According to RPBE ΔSCF on r²SCAN+rVV10 geometries, an F atom (bonded to Ta; F-Ta 1.87 Å) of intact adsorbed TaF5 on adsorbate-free Ru (0001) facet (surface coverage 0.99 nm⁻²) (remark: not checked against measurements) has a F 1s BE shift (adsorbate-free surface's work function added, ref. Ta-bound F in TaF5 gas, 1.88 Å from its non-H neighbor) of -3.14 eV.
According to HSE06 ΔSCF on r²SCAN+rVV10 geometries, an F atom (in F4HW; bonded to W; accepting an H bond from O; one of 4 alike) of the adsorbed product of the step O-WF5* + Si2H6 → O-WHF4* + SiH2(SiH3)F (earlier: WF6 binds at O-H and loses F as HF) on α-cristobalite SiO2(101) surface with 4.9 single silanol groups per nm² (surface coverage 0.61 nm⁻²) (remark: not checked against measurements; the product may have lower forms; less sure, as electrons probably drifted into a level that the hole pulls down) has a F 1s binding energy minus that of F bonded to W in gaseous WF6 of -2.44 eV.
At the PBEsol ΔSCF on r²SCAN+rVV10 geometries level, an F atom (bonded to P; accepting 2 H bonds from O; one of 4 alike) of intact adsorbed PF5 on hydroxylated α-Al2O3(0001) (15.3 bridging OH/nm²) (surface coverage 0.73 nm⁻²) (remark: not checked against measurements; at best metastable, as a reacted form is lower; a bond of the surface opens) shows a F 1s XPS peak shift on the binding-energy scale (zero at F bonded to P in gas-phase PF5, with its heavy neighbor 1.54 Å away) of -4.34 eV.
According to r²SCAN ΔSCF on r²SCAN+rVV10 geometries, an F atom (in BF2; bonded to B; one of 2 alike) of reacted BF3 (split into CH3BF2 (with CH3 from the slab, with no bond to the surface) and F (on Si)) on silicon (111) surface with one CH3 bonded to every outermost atom (surface coverage 0.87 nm⁻²) (remark: not checked against measurements; other products may be lower) has a F 1s binding energy minus that of F bonded to B in gaseous BF3 of -2.99 eV, a ΔBE_initial(F 1s) vs. F bonded to B in BF3(g) of -1.17 eV and a final-state component ΔE_final of the F 1s shift from F bonded to B in BF3 gas of -1.82 eV.